{"formula": "triclinic CaFeVP₄O₁₄", "sg": "P1", "xc": "r2SCAN+U", "NN P–O separation [Å]": 1.49, "NN V–O separation [Å]": 1.83, "NN Fe–O separation [Å]": 1.97, "NN Ca–O separation [Å]": 2.24}
{"formula": "Ba3As2O", "sg": "Pbam", "xc": "r2SCAN+rVV10 shifted to the HSE06 gap", "refractive index n along [100] at λ = 589 nm": 3.05, "refractive index n_b at 589 nm": 2.84, "refractive index n_c at 589 nm": 2.91}
{"formula": "BiAmV2O8", "sg": "I-4m2", "xc": "r²SCAN", "separation of the two highest valence bands in the VBM spin channel [eV]": 0.07}
{"formula": "tetragonal Rh₂Ta", "sg": "I4₁/amd", "xc": "r²SCAN", "DOS(E_F) (with SOC) [per eV per atom]": 0.46, "SOC-corrected cohesive energy [eV/atom]": 6.64}
{"formula": "Mg6Zn2In", "sg": "Immm", "xc": "r²SCAN", "maximum ρλ over the transport axes [×10⁻¹⁶ Ω m²]": 15.5}
{"formula": "PbBiSbO6", "sg": "P-31c", "xc": "r²SCAN", "electron effective mass [m0]": 0.50}
{"formula": "Ir2In2Ga", "sg": "Ibam", "xc": "r²SCAN", "DOS(E_F) (with SOC) [per eV per atom]": 0.36}
{"formula": "orthorhombic Rh₆FeMg₅", "sg": "Immm", "xc": "r²SCAN", "shear modulus of elasticity [GPa]": 71.6, "E [GPa]": 183, "Poisson's ratio σ": 0.28, "volumetric mass density [g/cc]": 7.61, "incompressibility K [GPa]": 138, "universal anisotropy": 0.23}
{"formula": "tetragonal Sc₅Te", "sg": "P4/mmm", "xc": "r²SCAN", "Sc 3d partial density of states at the Fermi level per eV per Sc atom": 0.95, "Te 5s partial density of states at the Fermi level per eV per Te atom": 0.006, "Te 5p partial density of states at the Fermi level per eV per Te atom": 0.045}
{"formula": "Sc5GaSn3", "sg": "P63/mcm", "case": "119Sn Mössbauer spectrum", "xc": "r²SCAN", "isomer shift (IS) at the Sn site relative to CaSnO₃ or SnO₂ [mm/s]": 1.81, "quadrupole splitting ΔE_Q of Sn [mm/s]": -0.91, "principal EFG component V_zz at the Sn site [×10²¹ V/m²]": 10.0, "EFG asymmetry parameter η at the Sn site": 0.76}
{"formula": "triclinic NiMgP₂O₇", "sg": "P1̄", "xc": "r2SCAN+U", "elastic tensor component C11 [GPa]": 156, "elastic tensor component C12 [GPa]": 88.5, "elastic tensor component C13 [GPa]": 85.3, "elastic tensor component C22 [GPa]": 279, "elastic tensor component C23 [GPa]": 72.0, "elastic tensor component C33 [GPa]": 205}
{"formula": "monoclinic FeRbCl₃", "sg": "C2/c", "xc": "r2SCAN+U", "electron effective mass m* along a direction tilted 40° from the reciprocal axis a* [m0]": 41}
{"formula": "rhombohedral CoTl₃K₃O₈", "sg": "R3̄m", "xc": "r²SCAN", "effective mass of electrons in the (001) plane [m0]": 0.56, "effective mass of electrons along the crystallographic c axis [m0]": 2.3}
{"formula": "TaSb", "sg": "P4/nmm", "case": "121Sb Mössbauer spectrum", "xc": "r2SCAN+rVV10", "δ(Sb) relative to InSb [mm/s]": 0.02, "eQV_zz(Sb) [mm/s]": -2.91, "principal EFG component V_zz at the Sb site [×10²¹ V/m²]": 6.65, "EFG asymmetry parameter η at the Sb site": 0.00}
{"formula": "C14 Mg₂Er", "xc": "r²SCAN", "wavelength of the reflectance dip [nm]": 550, "reflectance R(λ_dip) [%]": 46}
{"formula": "triclinic C₂₆H₂₀N₂O₂S₄", "sg": "P1̄", "xc": "r2SCAN+rVV10", "NN C–H separation [Å]": 1.08, "NN C–O separation [Å]": 1.21, "nearest-neighbour spacing d(C–C) [Å]": 1.36, "NN C–N separation [Å]": 1.37, "NN C–S separation [Å]": 1.65}